{"compound": "Ce2MnO2Te2", "space_group": "C2/m", "method": "r2SCAN shifted to the HSE06 gap", "long-wavelength refractive index": 2.63, "electronic part of the relative permittivity (εel)": 6.93, "589 nm refractive index": 2.96, "birefringence in the long-wavelength limit": 0.203, "589 nm birefringence": 0.236, "direct optical absorption onset E_onset at 1 μm⁻¹ [eV]": 2.11}
{"compound": "CuMnTe4O10", "space_group": "P42/nbc", "method": "r2SCAN+U", "theoretical logarithmic volume derivative of the minimum direct bandgap [eV]": -0.88, "logarithmic volume derivative of the magnetic moment": 0.03, "inverse volume compressibility [GPa]": 49.4}
{"compound": "orthorhombic bismuth trifluoride", "method": "hybrid DFT (HSE06)", "theoretical minimum direct band gap [eV]": 6.93, "theoretical band-gap energy (incl. SOC) [eV]": 5.68, "theoretical direct band gap with SOC [eV]": 5.69}
{"compound": "FrUI6", "space_group": "C2", "method": "hybrid DFT (HSE06)", "magnitude of the largest U magnetic moment within atomic spheres [μ_B]": 1.39}
{"compound": "FrK₂Cu₃As₂", "space_group": "R3̄m, No. 166", "method": "r2SCAN+rVV10", "average net Bader charge per Fr atom [e]": 0.70, "average net Bader charge per K atom [e]": 0.76, "average net Bader charge per Cu atom [e]": -0.04, "average net Bader charge per As atom [e]": -1.04}
{"compound": "ordered Cd₀.₂Zn₀.₈S", "space_group": "P3m1, No. 156", "method": "DFT (r2SCAN)", "average atomic basin volume of cadmium from Bader analysis [Å^3]": 19.4, "average atomic basin volume of zinc from Bader analysis [Å^3]": 13.3, "average atomic basin volume of sulfur from Bader analysis [Å^3]": 26.8}
{"compound": "GeSb2Te4", "space_group": "R3m", "method": "r2SCAN+rVV10", "mh (∥ ab) [m_0]": 0.20, "c-axis hole effective mass [m_0]": 0.38}
{"compound": "NbCo", "space_group": "R3̄m, No. 166", "method": "DFT (r2SCAN)", "μ0M [T]": 0.094, "spin polarisation P(EF) [%]": -4}
{"compound": "ordered W₀.₅Mo₀.₅Rh", "space_group": "I4/mmm, No. 139", "method": "DFT (r2SCAN)", "average volume per atom [Å³/atom]": 14.6}
{"compound": "10H-lead iodide", "method": "r2SCAN+rVV10", "number of electrons in occupied 6s states per Pb atom": 2.0, "band center ε_6s − E_VBM of occupied Pb states [eV]": -6.91, "number of electrons in occupied 6p states per Pb atom": 1.6, "number of electrons in occupied 5p states per I atom": 5.3, "band center ε_5p − E_VBM of occupied I states [eV]": -1.56}
{"compound": "Sr₄Ir₆O₁₉", "space_group": "I23, No. 197", "method": "DFT (r2SCAN)", "average atomic basin volume of strontium from Bader analysis [Å^3]": 18.1, "average atomic basin volume of iridium from Bader analysis [Å^3]": 11.0, "average atomic basin volume of oxygen from Bader analysis [Å^3]": 13.5}
{"compound": "Sr₃Ag₂Bi₃", "space_group": "Cmcm, No. 63", "method": "r2SCAN+rVV10", "ε′(633 nm)": 11, "imaginary relative permittivity (2nk) at 633 nm": 12}